Simulation summary

intermetallic Li₂MgBi (P4/mmm, no. 123) by PET-OMAD-S (machine-learned potential) (remark: without LO-TO splitting) → highest Γ-point phonon frequency 311 cm^-1
In₂PI (P6̄m2, no. 187), pressure: 1 GPa by HSE06 hybrid DFT → calculated lowest direct band-gap energy E_dir 0.890 eV
intermetallic NbAg (Pmma, no. 51) by r2SCAN meta-GGA → volumetric mass density 9.603 g cm⁻³, mean nearest-neighbour distance 2.754 Å, a-axis lattice constant 4.751 Å, unit cell dimension b 2.754 Å, cell parameter along the c axis 5.306 Å, average Ag-site bond length (12 nearest neighbors) 2.914 Å
Pt₃SSe₅ (P3m1, no. 156), in the unit cell of Sn₃SSe₅ by rev-vdW-DF2 → harmonic average of the effective mass of holes over crystal directions 0.815 m0
Cu6TaVSe8 (P-4m2), -2% biaxial strain in the (001) plane by GGA-PBEsol → ε_zz (z normal to the (001) plane) 0.945 %
intermetallic TiMoCo₄ (F4̄3m, no. 216) by PET-OMat-S (machine-learned potential) → formation enthalpy -0.12 eV/atom
B2 FeCo (Pm3̄m, no. 221) by GGA-PBE (remark: doubtful) → Fermi-surface average of v_F 3.431 10⁵ m/s
Na₃LiNb₄O₁₂ (sodium lithium niobium oxide) (C2, no. 5) by r2SCAN meta-GGA → effective mass of electrons 3.04 m0